DFT results

| formula | space group | method | ω<sub>LO</sub>,max [1/cm] |
|---|---|---|---|
| Ca<sub>4</sub>SiN<sub>4</sub> | P2<sub>1</sub>/c | r2SCAN | 808 |